Computed values

formula & space group & system & theory & specific surface energy [J/m²] \\
\hline
(110) Al2GaP3 surface & C222_1 & t_film = 10.4 Å & HSE06 & 1.6 \\
(110) InAuSb surface & F-43m & t_film = 11.8 Å & r2SCAN & 0.4 \\